## ordered In0.75Ga0.25Bi (P-43m, #215)
RPBE results
remark: relaxed again to a volume 13% larger than its try's
DFT-RPBE CO adsorption energy: -0.02 eV
DFT-RPBE COOH adsorption energy: -0.02 eV
E_ads(CO) − E_ads(COOH) (RPBE): -0.01 eV

## Bi1 Na1 S1 Te1 (R3m, #160)
r²SCAN+rVV10 results
average volume per atom: 27.7 A^3/atom

## Na2Co5O10 (P-1)
r²SCAN+U+rVV10 results
Debye average elastic wave velocity (v_m): 3.11 km s⁻¹
maximum speed of sound in any direction: 8.17 km s⁻¹
min. single-crystal sound speed (all directions): 1.73 km s⁻¹
acoustic impedance Z (polycrystal): 25.8 MRayl
Cahill–Watson–Pohl κ_L,min at room temperature: 1.17 W m-1 K-1

## Li2ZnPtTi2O8 (P212121)
DFT (r2SCAN) results
calculated bandgap energy: 2.63 eV

## LaAg7Al6O14 (R-3)
DFT (r2SCAN) results
theoretical density: 6.34 g cm⁻³
cohesive energy (E_coh): 5.14 eV atom⁻¹

## AlP (aluminum monophosphide) (Pbca, #61)
DFT (r2SCAN) results
ε_elec from r2SCAN: 7.12
observed: AlP (sphalerite, F-43m): electronic permittivity 7.5 (derived from refractive index measurements)

## Ag15 Al15 Hg2 O32 (R-3m, #166)
hybrid DFT (HSE06) results
calculated bandgap energy: 2.33 eV

## NaNbF6 (sodium hexafluoroniobate(V)) (R-3, #148)
DFT (r2SCAN) results
modulus of rigidity: 7 GPa
Young's modulus: 12 GPa

## O12 Te2 Ti3 (P312, #149), missing oxygen atom (VO)
the study of a defect in HSE06 (with r²SCAN's lattice and size correction) results
depth of the defect donor level from the conduction band edge (HSE06 hybrid functional): 1.57 eV
HSE06 energy separation between the deepest anion vacancy level and the nearer band edge: 1.57 eV

## Li2ThN2 (P-3m1)
r²SCAN+D4 results
theoretical density: 7.06 g cm⁻³
energy relative to competing phases: -113 meV/atom
observed: Li2ThN2 (P-3): density 6.95 g/cm³ (X-ray density)

## ZrZnAl6 (P4/mmm)
DFT (r2SCAN) results
modulus of rigidity: 55.6 GPa
Young's modulus: 140 GPa

## Bi3 K1 La1 Sb2 Ti3 (C2/m, #12)
r²SCAN+rVV10 results
E_f: -0.66 eV atom⁻¹

## O32 Sb2 Sn23 Sr7 (P1, #1)
a calculation of effective masses (r²SCAN on HSE06's structure, without spin-orbit coupling) results
smallest principal value of the conduction-band effective mass tensor: 0.39 m_e
heaviest principal electron mass: 2.38 m_e
electron density-of-states effective mass: 1.06 m_e
splitting between the lowest and next conduction bands at the conduction band minimum: 0.11 eV
closest approach in energy of the next band to the lowest conduction band in the vicinity of the CBM: 0.05 eV
absolute CBM offset between spin channels: 0.00 eV

## In2 Ni2 O7 (Fd-3m, #227)
B3LYP results
calculated E_g^dir: 2.83 eV
theoretical density: 6.77 g cm⁻³
energy relative to competing phases: 98 meV/atom

## Cu1 Sb1 Te1 (C2/m, #12)
vdW-DF3-opt2 results
magnetic moment: 0.00 μB/atom

## C2 Nb1 Np1 (R-3m, #166)
DFT (r2SCAN) results
E_f: -0.54 eV atom⁻¹